At the GGA-PBEsol level, Re GB diffusion in bcc W (along the Σ3(112)[1$\bar{1}$0] STGB) (remark: the same calculation in r2SCAN missed its lab check) shows an E(substitutional Re) − E(most stable Re state there) of 0.00 eV and a ΔE(Re_W–V_W) vs. the lowest-energy Re configuration there of 2.99 eV.